Compound & Space group & System & Functional & Remark & ΔE_sub [eV] \\
\hline
Al6Ge4PtY2 & R-3m, #166 & Si_Ge (7-fold site), 1 in 16 & DFT-HSE06 & doubtful: it includes the strain energy of another functional's geometry & 0.24 \\
Ni13Ti3 & P-6m2, #187 & Co_Ni (next to 8 Ni and 4 Ti), 1 in 39 & SevenNet-l3i5 (machine-learned potential) & - & 0.30 \\
Ge2Hf & C2/c, #15 & Ta_Hf, 1 in 10 & optB86b-vdW & doubtful: it includes the strain energy of another functional's geometry & 1.43 \\
CN2TiZr2 & P3m1, #156 & Ta_Zr (next to 3 C and 3 N), 1 in 8 & vdW-DF-cx & doubtful: it includes the strain energy of another functional's geometry & 0.99 \\
Si3Sn & P3m1, #156 & As_Sn (site 2 of 2), 1 in 8 & r²SCAN+SOC & - & 0.08 \\
LiFeSi2O6 & C2/c & Mn substituting for Fe, 1 in 4 & DFT-HSE06 & not the ground state & -0.12 \\
S & P32, #145 & Be_S (site 1 of 2), 1 in 27 & rVV10 & - & -0.16 \\
Li4O5W & P-1, #2 & Pb_Li (site 2 of 5), 1 in 16 & DFT-PBEsol & - & 5.38 \\
Al2ScSi & P4/mmm, #123 & Ge_Al, 1 in 16 & DFT-PBEsol & - & 0.07 \\
Zr5In & P-62m & Mo substituting for Zr (next to 2 In and 10 Zr), 1 in 30 & r²SCAN+SOC & doubtful: it includes the strain energy of another functional's geometry & 0.95 \\
TiPd2 & I4/mmm & Cu substituting for Ti, 1 in 9 & DFT-HSE06 & - & 1.93 \\
P3Se2TeY6 & P-1, #2 & As_P (site 2 of 2), 1 in 9 & MS0 & doubtful: it includes the strain energy of another functional's geometry & 0.29 \\